Computed values

TlCeP2S6 in P21/c was studied in r2SCAN, where its electrons per atom (filled shells, Tl 6s) equals 2.0, its band centre from the valence band top (filled shells, Tl 6s) equals -4.31 eV, its electrons per atom (filled shells, Tl 6p) equals 0.8, its electrons per atom (filled shells, Ce 5d) equals 1.6, its electrons per atom (filled shells, Ce 4f) equals 1.2 and its band centre from the valence band top (filled shells, Ce 4f) equals -0.17 eV. Within r2SCAN+U, Cu2CoFe3(PO4)6 in P1, #1 is found to have an electrons per atom (filled shells, Cu 3d) of 9.1, a band centre from the Fermi level (filled shells, Cu 3d) of -3.55 eV, an electrons per atom (filled shells, Co 3d) of 6.7, a band centre from the Fermi level (filled shells, Co 3d) of -4.83 eV, an electrons per atom (filled shells, Fe 3d) of 5.6 and a band centre from the Fermi level (filled shells, Fe 3d) of -5.81 eV. YNi2In5 in Immm, #71 was studied in r2SCAN, where its electrons per atom (filled shells, In 5p) equals 2.2 and its band centre from the Fermi level (filled shells, In 5p) equals -3.68 eV. Sc2FePt3Si4 in P-4m2, #115 was studied in r2SCAN, where its electrons per atom (filled shells, Sc 3d) equals 1.8, its band centre from the Fermi level (filled shells, Sc 3d) equals -2.26 eV, its electrons per atom (filled shells, Fe 3d) equals 6.8, its band centre from the Fermi level (filled shells, Fe 3d) equals -2.42 eV, its electrons per atom (filled shells, Pt 5d) equals 8.9 and its band centre from the Fermi level (filled shells, Pt 5d) equals -4.85 eV. Within r2SCAN, Ba4Cd3Tl in I4/mmm, #139 is found to have an electrons per atom (filled shells, Ba 5p) of 6.0, a band centre from the Fermi level (filled shells, Ba 5p) of -14.25 eV, an electrons per atom (filled shells, Cd 4d) of 10, a band centre from the Fermi level (filled shells, Cd 4d) of -8.98 eV, an electrons per atom (filled shells, Tl 6s) of 1.8 and a band centre from the Fermi level (filled shells, Tl 6s) of -6.38 eV. BaCaHfZrO6 in F-43m, #216 was studied in r2SCAN, where its electrons per atom (filled shells, O 2p) equals 5.1 and its band centre from the valence band top (filled shells, O 2p) equals -1.82 eV. KFeCl2F in P4/mmm, #123 was studied in r2SCAN+U, where its electrons per atom (filled shells, K 3p) equals 6.0, its band centre from the valence band top (filled shells, K 3p) equals -12.43 eV, its electrons per atom (filled shells, Fe 3d) equals 6.2, its band centre from the valence band top (filled shells, Fe 3d) equals -3.30 eV, its electrons per atom (filled shells, Cl 3p) equals 5.7 and its band centre from the valence band top (filled shells, Cl 3p) equals -2.42 eV. Within r2SCAN, Sr2FeScAsO3 in P4/nmm, #129 is found to have an electrons per atom (filled shells, Fe 3d) of 6.7, a band centre from the valence band top (filled shells, Fe 3d) of -2.87 eV, an electrons per atom (filled shells, Sc 3d) of 1.3, a band centre from the valence band top (filled shells, Sc 3d) of -4.33 eV, an electrons per atom (filled shells, As 4s) of 1.7 and a band centre from the valence band top (filled shells, As 4s) of -11.28 eV. Bi2Te2O7 in C2/m, #12 was studied in r2SCAN, where its electrons per atom (filled shells, Te 5p) equals 1.9, its band centre from the valence band top (filled shells, Te 5p) equals -4.45 eV, its electrons per atom (filled shells, O 2p) equals 5.0 and its band centre from the valence band top (filled shells, O 2p) equals -2.83 eV. Pd3CrO6 in Cmmm, #65 was studied in r2SCAN, where its electrons per atom (filled shells, Pd 4d) equals 8.2, its band centre from the Fermi level (filled shells, Pd 4d) equals -3.80 eV, its electrons per atom (filled shells, Cr 3d) equals 4.1, its band centre from the Fermi level (filled shells, Cr 3d) equals -2.64 eV, its electrons per atom (filled shells, O 2p) equals 4.9 and its band centre from the Fermi level (filled shells, O 2p) equals -4.88 eV. Within r2SCAN, Lu2Ir3Si5 in Ibam, #72 is found to have an electrons per atom (filled shells, Si 3p) of 2.8 and a band centre from the Fermi level (filled shells, Si 3p) of -4.50 eV. Within r2SCAN+rVV10, TlLaHgTe3 in Cmcm is found to have an electrons per atom (filled shells, Tl 6s) of 1.9, a band centre from the valence band top (filled shells, Tl 6s) of -4.63 eV, an electrons per atom (filled shells, Tl 6p) of 1.1, an electrons per atom (filled shells, La 5d) of 1.9, an electrons per atom (filled shells, La 4f) of 0.2 and a band centre from the valence band top (filled shells, La 4f) of -0.90 eV.